Crystal, Symmetry, System, experiment, Theory, Remark, Result
CaRu2GeAs, "I4mm, No. 107", on the lattice of SrRu2GeAs, -, DFT-r2SCAN, -, phonon-limited basal-plane resistivity at 300 K 34.70 micro-ohm cm; phonon-limited electrical resistivity ρ_c at 300 K 27.54 micro-ohm cm; electron-phonon coupling strength λ 0.368; electron MFP at 300 K 5.415 nm
NbW, "Amm2, No. 38", -, -, DFT-r2SCAN, -, electron-phonon coupling strength λ 0.303; electron MFP at 300 K 12.73 nm
In2Ga2P3As, R3m, -, -, PET-OMAD-S (machine-learned potential), -, average lattice thermal conductivity at 300 K 25.11 W/(m K); phonon thermal conductivity perpendicular to the c-axis at 300 K 27.21 W/(m K); average κ_L at 300 K (isotopically pure) 25.45 W/(m K)
TaNi6Cd, "P4/mmm, No. 123", on the lattice of TaNi6In, -, DFT-PBEsol, -, DOS within ~0.2 eV of E_F 0.888 states/eV per atom
Ag2CdSiS3Se, "Cm, No. 8", -, -, DFT-PBEsol, -, formation energy -0.43 eV/atom
Mn2IrSn, "F-43m, No. 216", -, -, DFT-PBEsol, not the ground state, formation energy 0.08 eV/atom
AuCd-type MoIr, -, -3% uniaxial strain along [001], -, DFT-HSE06, without LO-TO splitting, highest Γ-point phonon frequency 249 cm-1
HgZnS2, Pna21, +2% biaxial strain in the (001) plane, -, r²SCAN+rVV10, -, elastic strain energy 6.605 meV per atom; half-trace of the in-plane stress tensor (compression negative) 2.356 GPa
BaIr2P2, "I4/mmm, No. 139", -, -, rev-vdW-DF2, -, DOS within ~0.2 eV of E_F 0.524 states/eV per atom
Rb3LuBrCl5, "P1, No. 1", -, -, DFT-r2SCAN, -, cell volume per atom 35.2 Å3/atom
KB3S5, "P1, No. 1", -2.4% uniaxial strain along [010], -, DD-PBE0, -, calculated E_g (direct) 4.334 eV
A15 V3Ge, "Pm-3n, No. 223", -, "formation enthalpy -141.2 kJ/mol, or -0.3659 eV/atom (cubic, 298 K)", RPA@r²SCAN, -, formation energy -0.38 eV/atom
PdTeO3, "P21/m, No. 11", -, -, LDA (VWN), -, calculated E_g (direct) 0.776 eV
Ga5Al2P3Sb4, R3m, at 3 GPa, -, DFT-PBEsol, -, cell volume per atom 23.8 Å3/atom
NbV5In2, "I4/mmm, No. 139", -, -, MACE-MPA-0 (machine-learned potential), -, maximum phonon frequency at Γ (simulation cell) 218.1 cm-1; mixing enthalpy with respect to P4/mmm Nb3In and P4/mmm V3In 21.32 meV per atom
RhCu2Zn4, "I4/mmm, No. 139", on the lattice of RhPt2Zn4, -, DFT-PBEsol, -, DOS within ~0.2 eV of E_F 0.321 states/eV per atom
BeCd2Te3, "P3m1, No. 156", -, -, DFT-HSE06, -, calculated E_g (direct) 1.898 eV
LuAu4Sn, "P6/mmm, No. 191", -, -, DFT-PBEsol, -, K_0 112 GPa
β-thorium tetrachloride, -, -, formation enthalpy -285 kcal/mol (298 K), DFT-PBEsol, -, formation energy -2.24 eV/atom
SrAuSn3, "I4mm, No. 107", -, -, rSCAN, doubtful: it includes the strain energy of another functional's geometry, formation energy -0.43 eV/atom
RuAl7, "Pmmm, No. 47", -, -, GAM, -, cell volume per atom 14.8 Å3/atom
Ti4Fe, "I4/m, No. 87", -, -, DFT-HSE06, -, calculated bandgap energy 0.00 eV
Rb2LaBiTe4, "P2/m, No. 10", -, -, DFT-HSE06, -, calculated bandgap energy 2.08 eV
B3 beryllium telluride, -, -, -, GFN1-xTB (tight binding), -, cell volume per atom 21.4 Å3/atom